Formula & Space group & Theory & Remark & Result \\
\hline
CuKSe & P6$_{3}$/mmc & r²SCAN+rVV10 & - & elongation of the equilibrium crystal shape 1.02; ECS flatness 1; ⟨γ⟩_Wulff 0.49 J/m2; energy of formation of a 5 nm nanocrystal -0.708 eV per atom; sphericity Ψ of the equilibrium particle shape 0.94 \\
Hf$_{2}$Si (dihafnium silicide) & I4/mcm & r²SCAN & - & elongation of the equilibrium crystal shape 1; ECS flatness 1.043; ⟨γ⟩_Wulff 2.30 J/m2; energy of formation of a 5 nm nanocrystal -0.455 eV per atom; sphericity Ψ of the equilibrium particle shape 0.96 \\
C$_{5}$Nb$_{4}$Ta & Immm & r²SCAN & - & elongation of the equilibrium crystal shape 1; ECS flatness 1.01; ⟨γ⟩_Wulff 1.598 J/m2; energy of formation of a 5 nm nanocrystal -0.482 eV per atom; sphericity Ψ of the equilibrium particle shape 0.81 \\
Ca2RhCu3 & R-3m & r²SCAN & - & elongation of the equilibrium crystal shape 1.09; ECS flatness 1; relative area of the most exposed facet family in the Wulff construction 18 %; ⟨γ⟩_Wulff 1.08 J/m2; energy of formation of a 5 nm nanocrystal -0.120 eV per atom; sphericity Ψ of the equilibrium particle shape 0.98 \\
SbSn$_{3}$Te$_{2}$ & Pnma & r²SCAN+rVV10 & - & elongation of the equilibrium crystal shape 1.02; ECS flatness 1.11; relative area of the most exposed facet family in the Wulff construction 26 %; ⟨γ⟩_Wulff 0.42 J/m2; energy of formation of a 5 nm nanocrystal -0.072 eV per atom; sphericity Ψ of the equilibrium particle shape 0.95 \\
Sc5Se4S & I4/m & r²SCAN+rVV10 & - & elongation of the equilibrium crystal shape 1; ECS flatness 1.01; relative area of the most exposed facet family in the Wulff construction 62 %; ⟨γ⟩_Wulff 0.70 J/m2; energy of formation of a 5 nm nanocrystal -1.778 eV per atom; sphericity Ψ of the equilibrium particle shape 0.82 \\
Mn3Al9Ge & P63/mmc & r²SCAN & - & elongation of the equilibrium crystal shape 1; ECS flatness 1; relative area of the most exposed facet family in the Wulff construction 36 %; ⟨γ⟩_Wulff 1.302 J/m2; energy of formation of a 5 nm nanocrystal -0.026 eV per atom; sphericity Ψ of the equilibrium particle shape 0.98 \\
Mn$_{2}$S$_{4}$Zn & Fd$\bar{3}$m & r²SCAN & with most of the surface rearranged & elongation of the equilibrium crystal shape 1; ECS flatness 1; relative area of the most exposed facet family in the Wulff construction 69 %; ⟨γ⟩_Wulff 0.484 J/m2; energy of formation of a 5 nm nanocrystal -0.822 eV per atom \\